{"compound": "monoclinic RbCsSiTe3", "space_group": "C2/m", "method": "HSE06", "computed smallest direct gap [eV]": 1.78}
{"compound": "tetragonal MoScGe", "space_group": "I4/mmm", "method": "r2SCAN", "density [g/cm^3]": 6.70, "signed distance to the hull of all other phases (positive above) [meV atom⁻¹]": 37, "E_coh [eV atom⁻¹]": 5.09, "density of states at the Fermi level [per eV per atom]": 0.64}